compound & space group & method & remark & formation energy referenced to the I41/amd phases of SrCaO₂ and SrMgO₂ [meV/atom] \\
\hline
Sr2CaMgO4 & I-4m2 & rigid-ion Morse (force field) & doubtful: the cell and its end members may not have kept one structure & 18.65 \\